Simulation summary

DFT-PBEsol predicts that the band of the torsion of CH3 bonded to three Mo (mixed with the rock of CH3 bonded to three Mo; one mode per cell) at the reacting site before the step Me* + H* → CH4 (earlier: CH4 dissociates at a bond to H) on pristine Mo(110) (cell covering 1.1 square nanometres) (remark: such values missed their lab check in r2SCAN+rVV10) has a harmonic wavenumber of 478 cm^-1.

rev-vdW-DF2//r2SCAN+rVV10 predicts that S adsorbed on clean W(110), coverage 4.7 nm⁻² (simulation cell with a 0.85 nm² cross-section parallel to the surface) (remark: r2SCAN+rVV10 missed its lab check on level shifts) has an electronic work function of 5.05 eV and a change in work function from the unmodified surface of 0.05 eV.

DFT-r2SCAN predicts that the 7 In atoms in amorphous phase of In-Ga-Zn-O with 1:3:6 cation stoichiometry (defect-free, melt-quenched sample 5) (remark: not checked against measurements; a learned potential made the glass) has a SD over atoms of the In 1s chemical shift (initial state) of 0.28 eV, a minimum initial-state In 1s binding energy shift relative to the mean of -0.44 eV and a maximum initial-state In 1s binding-energy shift relative to the mean over these atoms of 0.45 eV.

HSE06 ΔSCF gives a Ge atom (bonded to 1 Si at 2.41 Å and 2 Ge at 2.46 to 2.53 Å; 2.0 Å from the defect's centre; 4.8 Å into the Si0.5Ge0.5 from the interface) at a Ge vacancy (charge -1; spin moment 1 μB; 3.5 Å into the Si0.5Ge0.5 from the interface) in a stack of pseudomorphic Si<sub>0.5</sub>Ge<sub>0.5</sub>/Si(001) (remark: atoms' shifts narrowly missed their lab check; one small model of the interface; the mean of any spin-split line) a ΔE<sub>B</sub>(Ge 2p) relative to the same atom in the defect-free system of -0.75 eV.

binary-encounter-Bethe (BEB) theory on G0W0 levels//ωB97X-D3(BJ) gives gaseous SbMe2(NCO) (name: (isocyanato)dimethylantimony) (remark: not checked against measurements) a total electron-impact ionization cross section Q<sub>ion</sub>(70 eV) of 15.5 Å², a total electron-impact ionization cross section Q<sub>ion</sub>(100 eV) of 15.0 Å², a total electron-impact ionization cross section Q<sub>ion</sub>(200 eV) of 11.9 Å², a total electron-impact ionization cross section Q<sub>ion</sub>(500 eV) of 6.97 Å² and a total electron-impact ionization cross section Q<sub>ion</sub>(1000 eV) of 4.22 Å².

PBEsol ΔSCF on r2SCAN+rVV10 geometries predicts that a surface Si atom (bonded to Cl, Si and Ge, and to 2 O of the adsorbate; 1.3 Å below the adsorbate-free surface's top heavy atom) beside reacted H2O2 (split into 2 × OH (on Si)) on Si0.5Ge0.5(100)-(2×1), with one Cl on each dimer atom (coverage 0.82 per nm²) (remark: one random arrangement of the alloy; other products may be lower) has a Si 2p3/2 BE (vs. E<sub>vac</sub> of the adsorbate-free surface, one-point calibration to experiment) of 106.90 eV and a Si 2p3/2 relative binding energy (substrate line set to zero) of 1.54 eV.

r2SCAN+rVV10 with HSE06 band edges predicts that Mn substituting for Sb in monoclinic BiSbTe<sub>3</sub> (P2/m) (alloy with an ordered atomic arrangement) (remark: a further charge may be stable; this method missed its lab check) has a q<sub>max</sub> (stable charge states) of 0.00 e and a lowest charge state that is stable of -1 e.

CCSD(T)//ωB97X-D3(BJ) gives the gas-phase electron-impact dissociative ionization WCl<sub>5</sub>(SH) + e⁻ → SH⁺ + WCl<sub>5</sub> + 2e⁻ (remark: not checked against measurements; some of this molecule's thresholds have a large triples correction) a thermochemical threshold E<sub>th</sub>(0 K) of 11.76 eV.